According to PBEsol on HSE06 geometries, interstitial H (charge +1; 1.9 Å into the amorphous HfO2 from the interface; nearest its centre are H at 0.0 Å, O at 1.0 Å and O at 1.9 Å) in a stack of amorphous HfO$_{2}$ film on amorphous Al$_{2}$O$_{3}$ (remark: atoms' shifts narrowly missed their lab check; one small model of the interface; includes a wider rearrangement of the stack) has a defect-induced initial-state O 1s binding-energy shift for one atom 2.8 Å from the defect center (higher-valued of 2 site types at that distance) of -0.04 eV, an initial-state contribution to the defect-induced O 1s binding-energy shift ΔE$_{B}$ of an individual atom 3.0 Å from the defect center (algebraically lower of 2 distinct shifts at that distance) of 0.15 eV, a defect-induced initial-state O 1s binding-energy shift for one atom 3.0 Å from the defect center (higher-valued of 2 site types at that distance) of 0.35 eV, an initial-state Hf 4f binding energy shift due to the defect, for a single atom 3.1 Å from the defect centre of 0.17 eV, an initial-state O 1s binding energy shift due to the defect, for a single atom 3.3 Å from the defect centre of 0.00 eV and an initial-state Al 2p binding energy shift due to the defect, for a single atom 3.3 Å from the defect centre of -0.08 eV.

At the PBEsol on HSE06 geometries level, an O vacancy with added NH (charge +2; 0.4 Å into the amorphous In3GaZn2O8 from the interface; nearest its centre are H at 1.7 Å, N at 1.7 Å and O at 1.9 Å) in a stack of amorphous HfO$_{2}$ film on amorphous In$_{3}$GaZn$_{2}$O$_{8}$ (remark: atoms' shifts narrowly missed their lab check; one small model of the interface; includes a wider rearrangement of the stack; the passivant doesn't stay bonded at the defect; a lower structure may be missing) shows an initial-state O 1s binding energy shift due to the defect, for a single atom 1.9 Å from the defect centre of 1.27 eV, an initial-state O 1s binding energy shift due to the defect, for a single atom 2.2 Å from the defect centre of 0.45 eV, an initial-state Zn 2p binding energy shift due to the defect, for a single atom 2.3 Å from the defect centre of 0.41 eV, an initial-state O 1s binding energy shift due to the defect, for a single atom 2.4 Å from the defect centre of 0.23 eV, an initial-state Hf 4f binding energy shift due to the defect, for a single atom 2.7 Å from the defect centre of 0.14 eV and an initial-state In 3d binding energy shift due to the defect, for a single atom 2.7 Å from the defect centre of 0.26 eV.